Calculated properties

PBEsol gives Mo3Hf [P4/mmm] an electronic DOS in a window of about ±0.2 eV centered on the Fermi energy of 0.710 states/eV per atom, a mean Fermi velocity ⟨vF⟩ of 6.299 10⁵ m/s, an arithmetic mean of the Voigt and Reuss shear moduli of 84.12 GPa, a VRH Young's modulus of 224.5 GPa, a second-order elastic constant C11 of 331.9 GPa and a second-order elastic constant C12 of 202.5 GPa.
r2SCAN+rVV10 gives Al3InN3Sb [P3m1] an electronic DOS in a window of about ±0.2 eV centered on the Fermi energy of 0.117 states/eV per atom.
WC predicts that Zn3LaSi [I4mm] (constrained to the LaZn3Al lattice) has an electronic DOS in a window of about ±0.2 eV centered on the Fermi energy of 0.334 states/eV per atom.
HSE06 gives Ni2PdCuGe2 [P4mm] an electronic DOS in a window of about ±0.2 eV centered on the Fermi energy of 0.364 states/eV per atom.
vdW-DF-C09 predicts that AgLuMg2 [F-43m] (constrained to the Mg2LaAg lattice) has an electronic DOS in a window of about ±0.2 eV centered on the Fermi energy of 0.689 states/eV per atom and a mean Fermi velocity ⟨vF⟩ of 5.200 10⁵ m/s.
LDA predicts that Ag5Pt [P4/mmm] has an electronic DOS in a window of about ±0.2 eV centered on the Fermi energy of 0.354 states/eV per atom.
mBEEF predicts that Al2Pt2YMg [P-3m1] has an electronic DOS in a window of about ±0.2 eV centered on the Fermi energy of 0.456 states/eV per atom.
PBEsol gives PdRuSc2 [P4/mmm] an electronic DOS in a window of about ±0.2 eV centered on the Fermi energy of 0.307 states/eV per atom, a mean Fermi velocity ⟨vF⟩ of 4.955 10⁵ m/s, an arithmetic mean of the Voigt and Reuss shear moduli of 62.64 GPa, a VRH Young's modulus of 163.8 GPa, a second-order elastic constant C11 of 245.7 GPa and a second-order elastic constant C12 of 92.45 GPa.